| formula | system | theory | remark | result |
|---|---|---|---|---|
| glassy SrTiO3 | reaction Sr-O + NH3 → Sr-NH2 + H-O of one molecule with one Sr-O bond, at one 2.5 Å bond picked as typical, with the attacked Sr bonded to 8 O, and the leaving O to 1 Ti and 3 Sr at angles of 94°, 106° and 114° to the bond, in the product | r2SCAN+rVV10 | a learned potential made the glass; other bonds change too | Sr–O distance (attacked atom to leaving atom) 3.16 Å; distance from the molecule-derived N to the attacked Sr site 2.56 Å; distance between the N of the molecule and the transferred H 3.57 Å; interatomic distance between the departing O and the migrating H 0.99 Å |
| amorphous In-Ga oxide (In:Ga = 1:5) | 60 Ga atoms, defect-free, quenched sample 8 | r2SCAN with semicore states | such values missed their lab check; a learned potential made the glass | average magnitude of the ⁷¹Ga quadrupole coupling constant C_Q over all Ga atoms 18.0 MHz; mean gallium-71 quadrupolar coupling magnitude C_Q for the 34 atoms with 4 oxygen nearest neighbours 19.6 MHz; mean gallium-71 quadrupolar coupling magnitude C_Q for the 23 atoms with 5 oxygen nearest neighbours 15.9 MHz; mean gallium-71 quadrupolar coupling magnitude C_Q for the 3 atoms with 6 oxygen nearest neighbours 16.0 MHz |